We ran r2SCAN+rVV10 on an Ag(100)/WC(10-10) stack and found that its interfacial work of separation is 2.60 J/m^2, its minimum interfacial distance is 2.46 angstrom and its contact potential difference is -1.17 eV. When I-42d CuGaSe2(101) on P21/c La2SiO5(100) is calculated with r2SCAN+rVV10, the interfacial work of separation is 0.627 J/m^2, the minimum interfacial distance is 1.94 angstrom and the interface dipole potential step ΔV is 1.37 eV.